CrIrPd2 (P4/mmm) / r2SCAN meta-GGA / calculated fundamental gap including spin–orbit effects: 0.00 eV
Rb2NpRu3O12 (P2) / r2SCAN meta-GGA / calculated fundamental gap including spin–orbit effects: 0.00 eV
maslovite (BiPtTe) / HSE06 hybrid DFT / calculated fundamental gap including spin–orbit effects: 0.00 eV [lab value: BiPtTe (pyrite type): band gap = 0 eV (a metal, no gap)]
Y4PtSe2S (P2/m) / r2SCAN meta-GGA / calculated fundamental gap including spin–orbit effects: 0.00 eV
YAu2Te3 (C2/m) / HSE06 hybrid DFT / calculated fundamental gap including spin–orbit effects: 0.00 eV
Tl2Cu3Br8 (C2/m) / r2SCAN+U+rVV10 / calculated fundamental gap including spin–orbit effects: 0.00 eV
Hf6FeP2 (P-62m) / r2SCAN meta-GGA / calculated fundamental gap including spin–orbit effects: 0.00 eV
AgBiSe3 (Cmcm) / HSE06 hybrid DFT / calculated fundamental gap including spin–orbit effects: 0.00 eV
Hf2Cu3Ga4 (Cmce) / r2SCAN meta-GGA / calculated fundamental gap including spin–orbit effects: 0.00 eV
La2Pt3In4 (Pnma) / r2SCAN meta-GGA / calculated fundamental gap including spin–orbit effects: 0.00 eV
ScPdPtGa (F-43m) / r2SCAN meta-GGA / calculated fundamental gap including spin–orbit effects: 0.00 eV
RhSnS3 (P2_1/m) / HSE06 hybrid DFT / calculated fundamental gap including spin–orbit effects: 0.00 eV
YHf4Rh5 (P4/mmm) / r2SCAN meta-GGA / calculated fundamental gap including spin–orbit effects: 0.00 eV
Ba2Au3In4Ge (P-4m2) / r2SCAN meta-GGA / calculated fundamental gap including spin–orbit effects: 0.00 eV
K6HgO2 (P-31m) / HSE06 hybrid DFT / calculated fundamental gap including spin–orbit effects: 0.00 eV
NbPd6Au2 (P42/mnm) / r2SCAN meta-GGA / calculated fundamental gap including spin–orbit effects: 0.00 eV